Simulation summary

bare (110) face of tungsten, tetraisopropoxohafnium adsorbed on a full inhibitor layer of aniline (bound by aniline → C6H6N* + ½ H2; 2.0 per nm²), 1.48 nm² cell | r2SCAN+rVV10 | minimum interatomic distance between Hf of the adsorbed molecule and W of the substrate surface 3.53 Å | minimum interatomic distance between O of the adsorbed molecule and W of the substrate surface 2.18 Å | minimum Hf(molecule)–N(inhibitor) distance 2.32 Å | Δz of the precursor's Hf from the undisturbed layer's top heavy atom, positive above it 0.9 Å | q_Bader of the adsorbed molecule -0.15 e